Calculated properties

## low-density amorphous InGaZnO4 (5.24 g/cm³), Ga atom (bonded to 4 O; 3.91 Å from the defect) at an O vacancy holding one H (charge -1; as H on metal; the missing O was bonded to 2 In, 1 Ga and 1 Zn; nearest metals Zn at 1.8 Å, Ga at 1.9 Å, In at 2.0 Å, In at 2.6 Å and In at 3.8 Å)
DFT-r2SCAN results
remark: such values missed their lab check; a learned potential made the glass; it may ionize in a larger cell; metals trap two of the electrons, and in HSE06 such forms are almost never as stable as charge +1
gallium-71 quadrupolar coupling C_Q: -11.6 MHz
asymmetry parameter of the nuclear quadrupole interaction: 0.70

## α-quartz O2Si [P3_221], Au_i, charge 0, spin 1/2, about C1 symmetry, nucleus: O with 2 Si at 1.63 to 1.64 Å and 1 Au at 2.33 Å, 2.33 Å from the atom with the most spin
PBEsol on HSE06 geometries results
remark: this charge is never the stable one
isotropic ¹⁷O HFCC: -44.2 MHz
A_dip(¹⁷O) (A∥ = A_iso + 2A_dip): -6.87 MHz
¹⁷O quadrupole coupling constant: -4.95 MHz
Voronoi spin population of the atom: 0.051 electrons